Co₂Ag₃Cu₃ [Amm2]; HSE06 hybrid DFT (remark: doubtful: it includes the strain energy of another functional's geometry); enthalpy of formation 0.2 eV/atom
NiCu₄Al₅ [P3m1]; DFT (PBEsol); enthalpy of formation -0.1 eV/atom